First-principles data

rev-vdW-DF2 predicts that the reaction Ti(N(CH3)2)2* → Ti(CH3NCH2)(N(CH3)2)* + H* on Si-terminated C54-TiSi2(111) (remark: this method missed its lab check; the barrier may be too low, as DFT didn't follow the whole path) has a transition-state energy relative to the adsorbed reactant of 0.92 eV. r²SCAN gives V_O + N near the interface of a-Al$_{2}$O$_{3}$ on a-InGaZn$_{4}$O$_{7}$ (5.2 Å from interface 1 on the amorphous Al$_{2}$O$_{3}$ side) (remark: one site in one model; the same calculation in HSE06 missed its lab check) a defect level (+1/-1) above E$_{V}$ of a-InGaZn$_{4}$O$_{7}$ of 1.16 eV. CCSD(T)//ωB97X-D3(BJ) predicts that the electron-induced heterolytic cleavage PH$_{2}$Br → PHBr⁺ + H⁻ in the gas phase (remark: not checked against measurements) has a thermodynamic energy threshold E$_{thr}$ at 0 K of 11.43 eV. transition-state theory on ωB97M(2)//PBE0-D3(BJ) with Lindemann falloff gives the gas-phase reaction Rh(EtCp)(cod) → RhH(cod) + cyclo[C(CHCH3)CHCHCHCH] (cod: 1,5-cyclooctadiene) (remark: the same calculation in ωB97M-V missed its lab check on main-group rates; the saddle lies below the separated products) a log10 of the rate constant in s⁻¹ at 300 °C in 100 Pa of N$_{2}$ of -17.5. rev-vdW-DF2//r2SCAN+rVV10 gives the reaction HfI4 → HfI3* + I* on clean Mo(110) (lateral cell area: 1.12 nm²) (remark: not checked against measurements; the path is probably at a poor site) a reaction energy with the products still adsorbed and the surface annealed, referenced to the separated reactants of -4.87 eV. TASK predicts that V_O + N near the interface of a-Al$_{2}$O$_{3}$ on a-InGa$_{3}$Zn$_{2}$O$_{8}$ (0.3 Å from interface 1 on the amorphous InGa$_{3}$Zn$_{2}$O$_{8}$ side) (remark: one site in one model; a metastable level in HSE06; the glass itself may hold the carrier; the same calculation in HSE06 missed its lab check) has a defect level (+1/0) above E$_{V}$ of a-InGa$_{3}$Zn$_{2}$O$_{8}$ of 0.39 eV. LDA on r2SCAN+rVV10 geometries gives a ferroelectric Pca2_1 Hf$_{0.5}$Zr$_{0.5}$O$_{2}$(001) film sandwiched between Ti-terminated TiN(111) electrodes under short-circuit conditions (8 cation planes thick, ordered alloy, rock-salt TiN strained to fit the film, abrupt single-domain model, polarization counted from cubic fluorite, with 1/2 O removed for each outermost cation at its top interface, polarized away from the top interface) (remark: the same calculation in HSE06 missed its lab check; the film became distorted at an interface) an electron barrier Φ$_{e}$ at the interface with negative bound polarization charge of 0.83 eV, an E$_{C}$ − E$_{F}$ at the interface that the polarisation points towards of 0.41 eV, a hole injection barrier at the electrode from which the polarization points away of 3.13 eV and a depth of the valence-band maximum below the electrode Fermi level (P toward the interface) of 3.55 eV. RPBE//r2SCAN+rVV10 predicts that the etch step *ReO + *O → ReO2(g) (the Re is an adatom, and takes O from the terrace) on Re(0001) with 3.8 O/nm² on the terrace (lateral cell area of 1.05 nm²) (remark: not checked against measurements; the open-shell product is less sure) has a max_(i<j) (E$_{j}$ − E$_{i}$) along the reaction path, including desorption of 4.31 eV. PBEsol + Kubo-Greenwood predicts that a random distribution of interstitial oxygen in ruthenium monoaluminide (Pm-3m) (2.8 defects per 100 lattice sites, static lattice, directionally averaged) (remark: not checked against measurements) has a residual electrical resistivity of 13.8 μΩ-cm and a residual electrical resistivity normalized by defect concentration of 4.9 μΩ cm per % of sites. HSE06 on r2SCAN geometries gives an In atom (bonded to 6 O at 2.12 to 2.37 Å) in non-crystalline In-Zn oxide of metal composition In:Zn = 1:1 (quenched, defect-free, sample ID 2) (remark: such values missed their lab check, which had only other elements; a learned potential made the glass) a ¹¹⁵In quadrupolar coupling constant C_Q of -169 MHz. harmonic transition-state theory on RPBE//rev-vdW-DF2 gives the decomposition of surface-bound Ta(CH$_{3}$)$_{3}$ to surface-bound Ta(CH$_{3}$)$_{2}$ and CH$_{3}$ on silicon-terminated TaSi$_{2}$(10-12) (remark: the surface itself rearranges) a log10 of the forward rate constant in s⁻¹ at 200 °C of 10.0, a log10 of the forward rate constant in s⁻¹ at 300 °C of 10.7 and a log10 of the forward rate constant in s⁻¹ at 400 °C of 11.2. RPBE//rev-vdW-DF2 gives the reaction Ir(CH2CHCH2)3(g) + 21/2 O2(g) → Ir(s) + 9 CO2(g) + 9/2 H2(g) + 3 H2O(g) (remark: this method missed its lab check, putting depositions too far uphill) a reaction energy (electronic) of -43.16 eV, a Δ$_{r}$G at 200 °C, p$_{i}$ = 1 bar for every gas of -46.37 eV, a Δ$_{r}$G at 300 °C, p$_{i}$ = 1 bar for every gas of -46.94 eV and a Δ$_{r}$G at 400 °C, p$_{i}$ = 1 bar for every gas of -47.52 eV. ωB97X-D3(BJ) gives gaseous Ru(SiH2Cl)(chd)Cl(CO)2 (chd: 1,3-cyclohexadiene) a permanent dipole moment of 7.27 D. rev-vdW-DF2 gives the band of the twist of SiH2 bonded to C and Si (mixed with the rock of CH3 bonded to Si; one mode per cell) at the reacting site after the step SiH3CH3(g) → SiH2CH3* + H* (at the two atoms of one dimer (bare Si and bare Si)) on clean Si(001)-2×1 (2.4 nm² cell) (remark: not checked against measurements; the product may have lower forms) an out-of-plane IR intensity per cell of 0.1 km/mol. RPBE//r2SCAN+rVV10 gives the reaction Al* + 3 F* + 3 CH3OH(g) → Al vacancy + Al(OCH3)3(g) + 3 HF(g) at a top Al atom (originally bonded to 4 F and 2 O) on amorphous AlOF (restructured surface, 1.39 nm² supercell) (remark: r2SCAN+rVV10 missed its lab check on which materials etch; one site of one small amorphous model) a ΔE$_{rxn}$ per atom removed (overall reaction) of 4.71 eV. GGA-PBEsol gives the band of the bend of OH bonded to two Hf (the 2nd highest in wavenumber of 5 such; one mode per cell) at the reacting site after the step O-H* + HfCl4 → O-HfCl3* + HCl on hydroxylated monoclinic HfO$_{2}$(001) (bridging OH density 7.6 nm⁻²) (lateral cell size 1.1 nm²) (remark: not checked against measurements; the product may have lower forms; rough, from few k-points) an in-plane IR intensity per cell (x + y) of 200 km/mol.